- VScSr2O6 [No. 87], neutral scandium-on-strontium antisite defect (Sc_Sr), 30-atom cell: GGA-PBE net spin magnetic moment per cell 1 μ_B, largest on-site spin moment 0.435 μ_B